DFT results

Formula, Space group, Case, Theory, Remark, Highest Γ-point phonon frequency [cm-1]
NbVAu2, #123, +0.75% biaxial strain parallel to (110), r2SCAN meta-GGA, without LO-TO splitting, 199